Calculated properties

GGA-PBEsol gives a neutral Ga-on-Ge antisite defect (Ga$_\text{Ge}$) in V$_{6}$GaGe (Pm-3) (32-atom cell, from the pure elements) a formation enthalpy of 0.75 eV.

SevenNet-l3i5 (machine-learned potential) gives a neutral Al-on-Nb antisite in Al2TaNbO8 (Pnc2) (48-atom cell, from the pure elements) a formation enthalpy of 3.92 eV.

GGA-PBEsol gives a neutral Pd vacancy defect (Vac$_\text{Pd}$) (8-fold site) in LaPd$_{5}$ (P6/mmm) (36-atom cell, Pd-rich) (remark: doubtful) a formation enthalpy of 1.57 eV.

r²SCAN gives the neutral H interstitial (H$_\text{i}$) in Al$_{3}$In (R-3m) (under -1.5% of biaxial strain in the (111) plane, 36-atom cell, In-rich) (remark: doubtful: it includes the strain energy of another functional's geometry) a formation enthalpy of 0.60 eV.

optB88-vdW predicts that a neutral H interstitial in MgCd2STe2 (I-4m2) (30-atom cell, from the pure elements) (remark: doubtful: it includes the strain energy of another functional's geometry) has a formation enthalpy of 1.47 eV.

DFT-LDA gives a neutral In-on-S antisite defect (site 1 of 2) in In<sub>4</sub>S<sub>2</sub>SeTe (P3m1, No. 156) (32-atom supercell, referenced to the pure elements) (remark: doubtful: it includes the strain energy of another functional's geometry) a formation enthalpy of 2.57 eV.

SevenNet-0 (machine-learned potential) gives a neutral Ni-on-Se antisite defect (Ni$_\text{Se}$) in NiAs-type nickel selenide (32-atom cell, Ni-rich) a formation enthalpy of 1.06 eV.

r²SCAN gives a neutral Cu vacancy defect (Vac$_\text{Cu}$) (site 3 of 3) in CdCu$_{3}$O$_{4}$ (P3m1) (32-atom cell, from the pure elements) (remark: doubtful) a formation enthalpy of 1.66 eV.

r2SCAN+D3(BJ)-ATM gives a neutral Ga vacancy (site 1 of 3) in InGa3AlP5 (R3m) (40-atom cell, from the pure elements) (remark: doubtful: it includes the strain energy of another functional's geometry) a formation enthalpy of 4.63 eV.

GGA-PBEsol predicts that a neutral Zn vacancy defect (Vac$_\text{Zn}$) in MgCu2-type ZrZn$_{2}$ (24-atom cell, Zn-rich) has a formation enthalpy of 1.89 eV.

GGA-PBE gives a neutral Ru vacancy defect (Vac$_\text{Ru}$) in YRu$_{3}$B$_{2}$ (P6/mmm) (36-atom cell, from the pure elements) (remark: doubtful: it includes the strain energy of another functional's geometry) a formation enthalpy of 2.26 eV.

MACE-MPA-0 (machine-learned potential) gives a neutral Li-on-Nb antisite defect (Li$_\text{Nb}$) in Li$_{2}$TaNbO$_{6}$ (R3) (40-atom cell, from the pure elements) a formation enthalpy of 11.41 eV.

PET-OMat-S+D3(BJ) (machine-learned potential) gives a neutral Te interstitial (Te$_\text{i}$) in Cd$_{2}$Sb$_{2}$Te$_{5}$ (P-3m1) (36-atom cell, from the pure elements) a formation enthalpy of 1.94 eV.

PBE+D3 predicts that a neutral S-on-Se antisite defect (S$_\text{Se}$) in Sn$_{2}$S$_{3}$Se (Imm2) (24-atom cell, from the pure elements) (remark: doubtful: it includes the strain energy of another functional's geometry) has a formation enthalpy of -0.22 eV.

MACE-MPA-0 (machine-learned potential) predicts that a neutral Sn vacancy defect (Vac$_\text{Sn}$) in SnGe$_{2}$SeTe$_{2}$ (P3m1) (24-atom cell, from the pure elements) has a formation enthalpy of 0.53 eV.

MACE-MPA-0 (machine-learned potential) predicts that a neutral Cu vacancy in Cu2ZnSnSe4 (I-42m) (32-atom cell, from the pure elements) has a formation enthalpy of 0.39 eV.